cubic perovskite CaNiH<sub>3</sub>, Mg atom occupying a Ca lattice site (MgCa), site fraction 1/8 by SevenNet-0 (machine-learned potential) -> substitution energy 1.24 eV
BaTiO<sub>3</sub> (barium metatitanate) (No. 38), vanadium atom occupying a Ti lattice site, site fraction 1/6 by PBE -> total spin magnetic moment of the cell 1.001 μ_B, largest local spin magnetic moment μ<sub>spin</sub> 0.836 μ_B
In4Se3S (Cm), sheet, 2 layers by r2SCAN+D3(BJ) -> calculated smallest direct gap 1.599 eV
YIn<sub>2</sub>GaN<sub>4</sub>(0 1 0) surface (No. 8), slab thickness = 5.4 Å by HSE06@PBE -> EA 3.72 eV
Sn<sub>2</sub>PtS<sub>2</sub>Se<sub>4</sub> (No. 8), sheet, number of layers: 1 by PBE+D3(BJ) -> E<sub>form</sub> -0.33 eV/atom
AgGa<sub>4</sub> (No. 68) by PBEsol -> E<sub>form</sub> 0.00 eV/atom
CoCu3 (C2/c), (001) surface, 3.5 Å film by PBEsol -> magnetic moment 0.46 μ_B/atom
In<sub>2</sub>GaP<sub>3</sub> (No. 156) by vdW-DF2 -> calculated largest energy gap near the Fermi level 0.594 eV, calculated E<sub>gap</sub> (HOMO-LUMO) 0.594 eV